Formula; Case; Functional; Remark; Relaxation volume in charge state 0 [Å^3]; Slope of the defect formation energy versus biaxial strain in the (001) plane (tensile positive) for charge state 0 [meV/%]; dE_f/dε (uniaxial stress ∥ [100], tensile ε > 0, q = 0) [meV/%]
monoclinic HfO₂; (Y_Hf–Nb_Hf) defect complex, lowest-energy configuration for each charge state; hybrid DFT (HSE06); not checked against measurements; 3.0; -46; -16